Calculated properties

OFR2 gives Hf4SiN3 (P63/mmc) a density of states within about 0.4 eV of the Fermi energy of 0.369 states/eV per atom. PBEsol gives Y3RhGa3Si2(10-10) (P-62m) (17.7 Å slab) a density of states within about 0.2 eV of the Fermi energy of 0.384 states/eV per atom. optPBE-vdW predicts that PtNi5(110) (P4/mmm) (3.6 Å slab) has a WF of 5.40 eV. LDA predicts that ScBiSe (P4/nmm) has a density of states within about 0.2 eV of the Fermi energy of 0.508 states/eV per atom. PET-OMat-S (machine-learned potential) predicts that LaNi4In6 (I-42m) has a Hill shear modulus of 43.96 GPa, a Hill Young's modulus E_H of 112.7 GPa, an elastic stiffness constant C11 of 158.5 GPa, an elastic stiffness constant C12 of 40.33 GPa, an elastic stiffness constant C13 of 57.29 GPa and an elastic stiffness constant C33 of 149.3 GPa. MS1 predicts that a neutral Te vacancy (site 7 of 9) in a sheet of Bi3InSb2Te9 (30-atom cell) has an electron affinity of 4.47 eV. r2SCAN gives a neutral Al-on-Cu antisite in RuCu3Al8 (Pm-3m) (24-atom cell) an avg. 1NN radial relaxation around the defect (+ outward, − inward) of 0.118 Å and a greatest distance moved by any host atom of 0.119 Å. r2SCAN gives NaLi2LaP2(11-20) (P-3m1) (10.7 Å slab) a surface energy γ of 0.95 J/m². HSE06 predicts that a (10-10) film of Sr2Ag6Sn (≈10-Å-thick layer with the outermost Ag substituted by Li, indices in the ordered crystal's lattice basis) has a WF of 2.35 eV. v2-sregTM predicts that UO2 (Fm-3m) (remark: doubtful) has a density of states within about 0.4 eV of the Fermi energy of 1.472 states/eV per atom and a spin polarization near the Fermi level of 92.50 %. PBEsol predicts that K(Ca)^{×} in K2CaSnO4 (P2/m) (32-atom cell, chemical potentials of the pure elements) has a formation energy of 5.58 eV. PET-OMat-S (machine-learned potential) gives V(Sn)^{×} in MnSnSe4 (C2/m) (36-atom cell, chemical potentials of the pure elements) (remark: doubtful: it includes the strain energy of another functional's geometry) a formation energy of 2.98 eV. PBEsol+SOC gives Fe2Se3 (R-3c) a density of states within about 0.4 eV of the Fermi energy of 0.847 states/eV per atom. PBEsol predicts that RbO4Br (Pnma) has an enthalpy of formation of -0.49 eV per atom. PET-OMAD-S (machine-learned potential) predicts that Al(Pb) (site 2 of 2) in Pb3Sn2HgSe6 (P-1) (1-in-9 replacement) has a substitution energy E_sub of -0.30 eV. PBEsol+SOC predicts that Ca(Sr) (next to 4 Rh and 4 Si) in ordered SrRhGe0.5Si0.5 (P4mm) (1-in-8 replacement) has a density of states within about 0.4 eV of the Fermi energy of 0.520 states/eV per atom. PBEsol predicts that the (11-20) surface of Nb2V2CN3 (P3m1) (4.3 Å film) has a surface energy γ of 2.94 J/m². r2SCAN predicts that V(Sc)^{×} (6-fold site) in ordered Sc1.5Al1.5NO3 (C2/m) (28-atom host supercell) has a total spin moment m_s of the cell of 3 μ_B and a maximum local spin moment of 0.678 μ_B. HSE06 gives V(N)^{×} (site 4 of 6) in W2MoAl3N6 (P3m1) (48-atom host supercell) a maximum local spin moment of 0.918 μ_B. mBEEF predicts that the (11-20) surface of CaRhSb2 (R3m) (6.4 Å film) has a density of states within about 0.2 eV of the Fermi energy of 0.483 states/eV per atom. r2SCAN predicts that BaY2S3 (P-3m1) has a cell length a of 4.033 Å and a lattice parameter c of 10.31 Å. r2SCAN predicts that Zn(In) (12-fold site) in NiIn4 (R-3m) (1-in-28 replacement) (remark: doubtful) has a cell length a of 7.009 Å, a lattice parameter c of 8.553 Å, a doped-site bond distance d_avg, averaged over the 12 nearest neighbours of 3.427 Å and a change in average atomic volume of -0.504 %. BEEF-vdW gives W(Mg) in Mg2C3 (C2/m) (1-in-16 replacement) (remark: doubtful: the cell isn't fully relaxed) a substitution energy E_sub of 3.24 eV. PBEsol predicts that Zn(Fe) in Nb6FeSn (Pm-3) (1-in-4 replacement) has a substitution energy E_sub of -0.16 eV. HSE06 predicts that the (001) surface of VSi2O6 (C2/c) (5.0 Å film) (remark: doubtful: it includes the strain energy of another functional's geometry) has a surface energy γ of 1.52 J/m². MACE-MPA-0 (machine-learned potential) predicts that Ni2SnO4 (Fd-3m) has an incompressibility of 173 GPa. r2SCAN predicts that the (100) surface of PuPt2Si2 (P4/nmm) (4.2 Å film) (remark: not the ground state) has a WF of 4.30 eV. TM gives a neutral Al vacancy (site 2 of 2) in InAl3N4 (Amm2) (32-atom cell, from the pure elements) (remark: doubtful: it includes the strain energy of another functional's geometry) a formation energy of 8.30 eV. PBEsol gives a neutral Ti-on-Mo antisite in Ti4NbMo3C4 (R3m) (24-atom cell) a density of states within about 0.4 eV of the Fermi energy of 0.783 states/eV per atom. PET-OMat-S+D3(BJ) (machine-learned potential) predicts that ordered MgGeSb0.5As1.5 (C2) has a transverse elastic wave velocity in the polycrystal of 2.288 km s⁻¹ and a θ_D from elastic constants of 257.1 K. PET-OMat-S (machine-learned potential) predicts that Mg3Ga (Pm-3m) has an enthalpy of formation of -0.07 eV per atom. HSE06 gives V(Hf)^{×} (next to 4 C and 2 N) in HfZrCN (P4mm) (48-atom cell, chemical potentials of the pure elements) (remark: doubtful: it includes the strain energy of another functional's geometry) a formation energy of 6.19 eV.